Computed values

| compound | system | method | remark | result |
|---|---|---|---|---|
| aqueous oxidation of the Si-H bond of Si(SiH3)(NH2)(OH)-H (a cluster model of silicon with nitrogen) by H2O2 | multistep oxidation in 1 M etchant with 3 extra explicit solvent waters | DLPNO-CCSD(T)/CBS//B3LYP-D4 plus ωB97M-V/SMD solvation | this method missed its lab check; probably overstates the barrier, as another protonated group would leave first | overall free-energy barrier ΔG‡ (25 °C, largest climb from the reactants or any earlier minimum) 76.5 kJ/mol; base-10 logarithm of the per-bond Eyring rate in s⁻¹ at 25 °C and an etchant concentration of 1 mol L⁻¹ -0.6 |
| aqueous reaction of HF with Si(NH$_{2}$)$_{2}$F–NHSiH$_{3}$ (a molecular model of silicon nitride) to cleave the Si–N linkage | 4 added explicit waters, c(etchant) = 1 mol/L, along the associative path | ωB97M-V/SMD//B3LYP-D4 | this method missed its lab check; probably overstates the barrier, as another protonated group would leave first; ωB97M-V's Si-N barriers are far below those from measured etch rates | overall free-energy barrier ΔG‡ (25 °C, largest climb from the reactants or any earlier minimum) 56.0 kJ/mol; base-10 logarithm of the per-bond Eyring rate in s⁻¹ at 25 °C and an etchant concentration of 1 mol L⁻¹ 3.0 |
| the aqueous cleavage of the Si-Si bond of Si(OH)3-SiH3 (a cluster model of silicon) by F⁻ with NH4⁺ | 3 further explicit waters, etchant at 1 mol/L, its parts already together, an alternative to the lowest path found, associative path | PBE0-D3(BJ)/SMD//B3LYP-D4 | this method missed its lab check | overall free-energy barrier ΔG‡ (25 °C, largest climb from the reactants or any earlier minimum) 61.8 kJ/mol |
| the aqueous cleavage of the Si-O bond of Si(OSiH3)2(OH)-OH (a cluster model of SiO2) by F⁻ | 3 further explicit waters, etchant at 1 mol/L, associative path | r²SCAN-D4/SMD//B3LYP-D4 | this method missed its lab check | overall free-energy barrier ΔG‡ (25 °C, largest climb from the reactants or any earlier minimum) 76.3 kJ/mol; base-10 logarithm of the per-bond Eyring rate in s⁻¹ at 25 °C and an etchant concentration of 1 mol L⁻¹ -0.6 |
| aqueous cleavage of the B-O bond of B(OH)2-OSi(OH)3 (a cluster model of borosilicate glass) by OH⁻ with N(CH3)4⁺ | explicit solvation by 3 extra waters, 1 molar etchant in preassociated form, associative channel | PBE0-D3(BJ)/SMD//B3LYP-D4 | this method missed its lab check | overall free-energy barrier ΔG‡ (25 °C, largest climb from the reactants or any earlier minimum) 40.3 kJ/mol; lg(k/s⁻¹) per bond from Eyring theory at 25 °C and c(preassociated etchant) = 1 mol/L 5.7 |
| the aqueous cleavage of the Si-H bond of Si(SiH3)(OH)2-H (a cluster model of silicon) by water | 3 further explicit waters, in pure water, associative path | DLPNO-CCSD(T)/CBS//B3LYP-D4 plus ωB97M-V/SMD solvation | this method missed its lab check | overall free-energy barrier ΔG‡ (25 °C, largest climb from the reactants or any earlier minimum) 106.2 kJ/mol; common logarithm of the transition-state theory (TST) rate per bond per second in pure water at 25 °C -5.8 |
| the aqueous oxidation of the Si-H bond of SiH2(SiH3)-H (a cluster model of silicon) by HO2⁻ | 3 further explicit waters, etchant at 1 mol/L, multistep oxidation | DLPNO-CCSD(T)/CBS//B3LYP-D4 plus ωB97M-V/SMD solvation | this method missed its lab check | overall free-energy barrier ΔG‡ (25 °C, largest climb from the reactants or any earlier minimum) 70.5 kJ/mol; base-10 logarithm of the per-bond Eyring rate in s⁻¹ at 25 °C and an etchant concentration of 1 mol L⁻¹ 0.4 |
| breaking of the gallium–oxygen bond by HCl in water in the Ga(OH)$_{2}$(H$_{2}$O)–OIn(OH)$_{2}$(H$_{2}$O) cluster model of indium, gallium, zinc or tin oxide (for example IGZO or ITO) | microsolvated by 3 additional H2O, c(preassociated etchant) = 1 mol/L, entering ligand first adds to the metal center | LC-ωPBE-D3(BJ)/SMD//B3LYP-D4 | this method missed its lab check; rough, as its top isn't a saddle; the metal has fewer neighbors than in many solids, so may react far more easily than its film; the metal may hold too few waters; ωB97M-V's barriers on metals are below measured ones; forms with a further bridge, which can be much lower, were left out | overall free-energy barrier ΔG‡ (25 °C, largest climb from the reactants or any earlier minimum) 31.1 kJ/mol; lg(k/s⁻¹) per bond from Eyring theory at 25 °C and c(preassociated etchant) = 1 mol/L 7.3 |
| breaking of the Si-N bond in a cluster model of SiCN, Si(CH$_{3}$)(NH$_{2}$)$_{2}$-NHSiH$_{3}$, on reaction with HF in the aqueous phase | 3 extra explicit H2O, [etchant] = 1 M, associative alternative to the lowest pathway found | r²SCAN-D4/SMD//B3LYP-D4 | this method missed its lab check; ωB97M-V's Si-N barriers are far below those from measured etch rates | overall free-energy barrier ΔG‡ (25 °C, largest climb from the reactants or any earlier minimum) 67.3 kJ/mol |
| reaction SiH$_{2}$(OH)-SiH(SiH$_{3}$)$_{2}$ + H2O (Si-Si cleavage, aqueous, Si cluster model) | model with 3 extra explicit waters, reacting directly in pure water without forming an adduct | ωB97M-V/C-PCM//B3LYP-D4 | this method missed its lab check | overall free-energy barrier ΔG‡ (25 °C, largest climb from the reactants or any earlier minimum) 91.3 kJ/mol; common logarithm of the transition-state theory (TST) rate per bond per second in pure water at 25 °C -3.2 |
| the aqueous oxidation of the Ge-Si bond of Ge(SiH3)2(OH)-SiH3 (a cluster model of SiGe) by peracetic acid | 3 further explicit waters, etchant at 1 mol/L, multistep oxidation | ωB97M-V/C-PCM//B3LYP-D4 | this method missed its lab check; the vibrations don't confirm a saddle; ωB97M-V's barriers for Ge and SiGe are far above those from measured etch rates | overall free-energy barrier ΔG‡ (25 °C, largest climb from the reactants or any earlier minimum) 79.9 kJ/mol; base-10 logarithm of the per-bond Eyring rate in s⁻¹ at 25 °C and an etchant concentration of 1 mol L⁻¹ -1.2 |
| the aqueous oxidation of the Si-Si bond of SiH(GeH3)(SiH3)-SiH3 (a cluster model of SiGe) by HO2⁻ | 3 further explicit waters, etchant at 1 mol/L, multistep oxidation | LC-ωPBE-D3(BJ)/SMD//B3LYP-D4 | this method missed its lab check | overall free-energy barrier ΔG‡ (25 °C, largest climb from the reactants or any earlier minimum) 71.5 kJ/mol; base-10 logarithm of the per-bond Eyring rate in s⁻¹ at 25 °C and an etchant concentration of 1 mol L⁻¹ 0.3 |
| the aqueous cleavage of the Hf-N bond of Hf(NH2)3-NHHf(NH2)3 (a cluster model of a nitrogen-rich nitride of Hf) by HF with H3O⁺ | 3 further explicit waters, etchant at 1 mol/L, its parts already together, a path on which the metal first binds the new group | ωB97M-V/SMD//B3LYP-D4 | this method missed its lab check; the metal has fewer neighbors than in many solids, so may react far more easily than its film; the metal may hold too few waters; ωB97M-V's barriers on metals are below measured ones; forms with a further bridge, which can be much lower, were left out | overall free-energy barrier ΔG‡ (25 °C, largest climb from the reactants or any earlier minimum) 44.1 kJ/mol; lg(k/s⁻¹) per bond from Eyring theory at 25 °C and c(preassociated etchant) = 1 mol/L 5.1 |
| Si–O bond cleavage in Si(OSiH$_{3}$)$_{2}$F-OSiH$_{3}$ (a cluster model of SiO$_{2}$) by NH$_{2}$O⁻ in aqueous solution | 3 added explicit waters, c(etchant) = 1 mol/L, along the associative path | LC-ωPBE-D3(BJ)/SMD//B3LYP-D4 | this method missed its lab check | overall free-energy barrier ΔG‡ (25 °C, largest climb from the reactants or any earlier minimum) 56.9 kJ/mol; base-10 logarithm of the per-bond Eyring rate in s⁻¹ at 25 °C and an etchant concentration of 1 mol L⁻¹ 2.8 |
| Ge(GeH$_{3}$)(OH)$_{2}$-GeH$_{3}$/H2O etch reaction (germanium cluster model, Ge-Ge bond breaking, NH$_{3}$-assisted, aqueous) | 3 added explicit waters, c(etchant) = 1 mol/L, along the associative path | PBE0-D3(BJ)/SMD//B3LYP-D4 | this method missed its lab check; ωB97M-V's barriers for Ge and SiGe are far above those from measured etch rates | overall free-energy barrier ΔG‡ (25 °C, largest climb from the reactants or any earlier minimum) 96.8 kJ/mol; base-10 logarithm of the per-bond Eyring rate in s⁻¹ at 25 °C and an etchant concentration of 1 mol L⁻¹ -4.2 |
| water-induced Si–O bond scission in aqueous Si(OSiH$_{3}$)(OH)F-OSiH$_{3}$ (a molecular model of SiO$_{2}$) | 3 additional explicit water molecules, pure water, associative mechanism | LC-ωPBE-D3(BJ)/SMD//B3LYP-D4 | this method missed its lab check | overall free-energy barrier ΔG‡ (25 °C, largest climb from the reactants or any earlier minimum) 56.0 kJ/mol; common logarithm of the transition-state theory (TST) rate per bond per second in pure water at 25 °C 3.0 |
| oxidation of the Si–H bond in the SiGe cluster model Si(GeH$_{3}$)(SiH$_{3}$)(OH)–H by H$_{2}$O$_{2}$ in aqueous solution | 3 further explicit waters, etchant at 1 mol/L, a second alternative to the lowest path found, one-step oxidation | ωB97M-V/C-PCM//B3LYP-D4 | this method missed its lab check; probably too high, as this functional overestimates saddles with a long O-O bond | overall free-energy barrier ΔG‡ (25 °C, largest climb from the reactants or any earlier minimum) 165.2 kJ/mol |
| hydrolysis of the Si–N bond in the silicon nitride cluster model Si(OH)$_{3}$-NH$_{2}$ by water in aqueous solution | 4 additional explicit water molecules, pure water, associative mechanism | LC-ωPBE-D3(BJ)/SMD//B3LYP-D4 | this method missed its lab check; ωB97M-V's Si-N barriers are far below those from measured etch rates | overall free-energy barrier ΔG‡ (25 °C, largest climb from the reactants or any earlier minimum) 54.1 kJ/mol; common logarithm of the transition-state theory (TST) rate per bond per second in pure water at 25 °C 3.3 |
| the aqueous cleavage of the Si-O bond of Si(OH)F2-OSiH3 (a cluster model of SiO2) by HF | 3 further explicit waters, etchant at 1 mol/L, associative path | ωB97M-V/SMD//B3LYP-D4 | this method missed its lab check | overall free-energy barrier ΔG‡ (25 °C, largest climb from the reactants or any earlier minimum) 35.2 kJ/mol; base-10 logarithm of the per-bond Eyring rate in s⁻¹ at 25 °C and an etchant concentration of 1 mol L⁻¹ 6.6; per-bond log_10(k$_{TST}$/L mol⁻¹ s⁻¹) at 25 °C in the dilute limit 6.6 |
| the aqueous cleavage of the Ge-H bond of Ge(SiH3)2(OH)-H (a cluster model of SiGe) by HF | 3 further explicit waters, etchant at 1 mol/L, an alternative to the lowest path found, direct path with no adduct | LC-ωPBE-D3(BJ)/SMD//B3LYP-D4 | this method missed its lab check; ωB97M-V's barriers for Ge and SiGe are far above those from measured etch rates | overall free-energy barrier ΔG‡ (25 °C, largest climb from the reactants or any earlier minimum) 132.7 kJ/mol |
| the aqueous oxidation of the Ge-Si bond of Ge(OSiH3)(SiH3)2-SiH3 (a cluster model of SiGe under its native oxide) by peracetic acid | 3 further explicit waters, etchant at 1 mol/L, multistep oxidation | ωB97M-V/SMD//B3LYP-D4 | this method missed its lab check; ωB97M-V's barriers for Ge and SiGe are far above those from measured etch rates | overall free-energy barrier ΔG‡ (25 °C, largest climb from the reactants or any earlier minimum) 84.4 kJ/mol; base-10 logarithm of the per-bond Eyring rate in s⁻¹ at 25 °C and an etchant concentration of 1 mol L⁻¹ -2.0; per-bond log_10(k$_{TST}$/L mol⁻¹ s⁻¹) at 25 °C in the dilute limit -2.0 |
| O–O-preserving pathway for Nb–N cleavage by H2O2(aq) in a NbO(OH)2-NHNbO(OH)2 cluster representing the oxidized surface of niobium nitride | plus 3 explicit H2O, etchant conc. 1 M, route beginning with attachment of the incoming group to the metal | r²SCAN-D4/SMD//B3LYP-D4 | this method missed its lab check; rough, as its top isn't a saddle; the metal has fewer neighbors than in many solids, so may react far more easily than its film; the metal may hold too few waters; ωB97M-V's barriers on metals are below measured ones; forms with a further bridge, which can be much lower, were left out | free energy of activation ΔG$_{act}$ (25 °C, max. rise from reactants or any prior minimum, even off-path) 42.7 kJ/mol; base-10 logarithm of the per-bond Eyring rate in s⁻¹ at 25 °C and an etchant concentration of 1 mol L⁻¹ 5.3 |
| the aqueous cleavage of the Si-O bond of Si(OSiH3)F2-OSiH3 (a cluster model of SiO2) by HCl | 3 further explicit waters, etchant at 1 mol/L, its parts already together, associative path | ωB97M-V/C-PCM//B3LYP-D4 | this method missed its lab check | overall free-energy barrier ΔG‡ (25 °C, largest climb from the reactants or any earlier minimum) 97.2 kJ/mol; lg(k/s⁻¹) per bond from Eyring theory at 25 °C and c(preassociated etchant) = 1 mol/L -4.2 |
| breaking of the Zr-O bond in a cluster model of ZrO$_{2}$, Zr(OH)$_{3}$-OZr(OH)$_{3}$, on reaction with H$_{2}$SO$_{4}$ in the aqueous phase | 3 additional H2O treated explicitly, pre-associated etchant at 1 mol dm⁻³, initial addition of the new group to the metal as an alternative to the lowest route found | PBE0-D3(BJ)/SMD//B3LYP-D4 | this method missed its lab check; the metal has fewer neighbors than in many solids, so may react far more easily than its film; the metal may hold too few waters; ωB97M-V's barriers on metals are below measured ones; forms with a further bridge, which can be much lower, were left out | overall free-energy barrier ΔG‡ (25 °C, largest climb from the reactants or any earlier minimum) 48.8 kJ/mol |